{"compound": "rhombohedral LuFClI", "space_group": "R3m", "method": "SevenNet-l3i5+D3(BJ) (machine-learned potential)", "volume [Å³ per atom]": 23.1}
{"compound": "rhombohedral La2AsTe", "space_group": "R-3m", "system": "-1% (11-20) biaxial strain", "method": "DFT-LDA", "volume [Å³ per atom]": 29.8}
{"compound": "MgCd4ZnO6", "space_group": "Pm", "method": "DFT (PBEsol)", "volume [Å³ per atom]": 17.8}
{"compound": "cubic scandium aluminum fluoride ScAlF6", "space_group": "Fm-3m", "system": "in the YAlF6 lattice", "method": "TM", "calculated band gap [eV]": 5.95}